Relaxed structures from a DFT study of the reaction O-H* + Ti(OtBu)4 → O-Ti(OtBu)3* + tBuOH (first ligand exchange) on α-cristobalite SiO2(101) with 4.9 single silanols per nm²

They can include metastable forms, forms that only their symmetry keeps from distorting, and reference structures, such as a clean host or a free molecule. Many lattices were held, and may come from another functional. Learned potentials proposed many of the starting structures, and made any amorphous part.

A slab (12 C, 42 H, 67 O, 32 Si and 1 Ti atoms), relaxed in r2SCAN+rVV10 with the first 40 atoms held:
154
Lattice="12.8567 0 0 -2.0524 12.6918 0 0 0 30" pbc="T T F"
H 7.08 2.814 6
H 3.353 5.987 6
H -0.375 9.16 6
H 8.755 12.333 6
H 1.73 0.184 6.474
H 10.859 3.357 6.474
H 7.132 6.53 6.474
H 3.405 9.703 6.474
O 5.86 1.102 7.332
O 2.133 4.275 7.332
O 11.262 7.448 7.332
O 7.535 10.621 7.332
Si 6.589 2.542 7.355
Si 2.862 5.715 7.355
Si -0.866 8.888 7.355
Si 8.264 12.061 7.355
Si 2.254 0.294 7.843
O 9.266 0.518 7.774
Si 11.383 3.467 7.843
O 5.539 3.691 7.774
Si 7.656 6.64 7.843
O 1.812 6.864 7.774
Si 3.929 9.813 7.843
O 10.942 10.037 7.774
O 0 2.816 7.898
O 9.129 5.989 7.898
O 5.402 9.162 7.898
O 1.675 12.335 7.898
Si 5.232 0.017 8.345
O 2.383 1.84 8.29
Si 1.505 3.19 8.345
O 11.512 5.013 8.29
Si 10.634 6.363 8.345
O 7.785 8.186 8.29
Si 6.907 9.536 8.345
O 4.058 11.358 8.29
O 7.806 2.577 8.414
O 4.078 5.75 8.414
O 0.351 8.923 8.414
O 9.48 12.096 8.414
Si 10.777 11.24 8.846
Si 9.107 1.719 8.854
O 10.409 2.675 8.867
Si 5.377 4.893 8.857
O 6.682 5.845 8.868
Si 1.648 8.068 8.855
O 2.957 9.014 8.867
O -0.773 12.191 8.868
O 5.279 0.643 9.829
O 1.541 3.828 9.826
O 10.65 6.991 9.832
O 6.957 10.15 9.834
O 10.541 10.667 10.335
O 8.924 1.147 10.356
O 5.171 4.339 10.364
O 1.41 7.537 10.364
O 0.085 2.139 11.214
O 5.488 8.481 11.247
O 1.783 11.629 11.209
Si 4.618 0.355 11.268
Si 0.872 3.555 11.262
O 9.208 5.313 11.254
Si 9.989 6.734 11.278
Si 6.296 9.89 11.278
O 3.585 1.556 11.594
O -0.146 4.757 11.609
O 8.972 7.937 11.629
O 5.275 11.101 11.59
Si 9.4 1.34 11.893
Si 5.637 4.513 11.907
Si 1.908 7.699 11.896
Si 11.069 10.857 11.851
O 3.38 7.062 12.042
O -0.321 10.206 11.997
O 10.879 0.74 12.135
O 7.115 3.907 12.126
O -1.643 12.419 12.249
O 9.491 2.902 12.299
O 5.773 0.366 12.4
Si 12.431 1.104 12.36
O 2.027 3.545 12.396
Si 8.659 4.283 12.387
O 5.727 6.065 12.352
O 11.158 6.738 12.398
Si 4.912 7.457 12.371
O 2.029 9.244 12.378
O 7.438 9.884 12.424
Si 1.195 10.637 12.356
Si 3.344 2.67 12.743
O 8.366 0.531 12.835
O 4.605 3.681 12.841
Si -0.381 5.876 12.757
Si 8.794 9.065 12.786
O 10.035 10.099 12.83
Si 5.055 12.205 12.757
O 0.883 6.883 12.851
O -0.191 1.796 13.822
O 5.113 8.113 13.845
O 1.304 11.454 13.751
O 8.824 4.972 13.855
H 4.959 9.063 13.937
H 0.724 1.761 14.143
O 4.852 11.413 14.147
H 3.318 1.005 14.234
O 3.007 1.92 14.15
O -0.701 5.143 14.177
H 9.732 5.096 14.167
H -0.437 4.217 14.254
H 8.222 7.563 14.325
O 8.708 8.392 14.256
H 1.688 11.009 14.548
H 6.198 2.481 14.552
H 0.545 8.932 15.02
H 7.763 1.88 15.134
H 7.317 10.843 15.146
H 2.787 7.87 15.207
C 6.868 2.443 15.415
H 7.168 3.465 15.658
O 2.588 10.459 15.834
Ti 4.117 11.484 15.836
H 6.439 8.627 16.032
C 0.568 9.2 16.08
O 5.731 0.485 16.175
H 4.243 2.66 16.168
H 0.005 10.126 16.223
C 7.615 11.117 16.16
C 2.81 8.101 16.274
H 8.651 10.802 16.305
H 7.563 12.206 16.258
C 6.171 1.787 16.599
H 3.853 8.235 16.574
H 0.07 8.401 16.634
C 2.003 9.356 16.568
H 2.399 7.247 16.82
O 5.354 10.856 16.932
C 4.929 2.565 17.011
C 6.752 8.925 17.036
H 7.77 8.56 17.196
C 6.711 10.44 17.182
H 5.208 3.565 17.351
H 8.011 1.053 17.464
C 7.126 1.615 17.772
H 4.414 2.05 17.827
H 6.091 8.454 17.768
C 2.046 9.712 18.048
H 7.449 2.592 18.141
H 1.495 10.638 18.232
H 3.081 9.846 18.376
H 6.638 1.076 18.589
H 1.596 8.916 18.646
C 7.051 10.862 18.604
H 6.997 11.948 18.707
H 8.064 10.54 18.859
H 6.353 10.409 19.311
